compound	space group	system	functional	result
Sr2UCu2S5	C2/m	+2% uniaxial strain along [001]	PBEsol	largest spin moment on one atom 1.736 μB; energy relative to the unstrained cell 2.168 meV/atom; uniaxial stress, positive in tension 1.673 GPa
CdCeCu2	P63/mmc	-	PBEsol	largest spin moment on one atom 0.105 μB